First-principles data

Compound, Space group, Method, Remark, Excess enthalpy over a mechanical mixture of Pmm2 Y2Sc3In3N8 and Pmm2 Y2Sc3Al3N8 [meV/atom]
Y2Sc3Al2InN8, "Pmm2, no. 25", PBE, doubtful: the cell and its end members may not have kept one structure, 12.86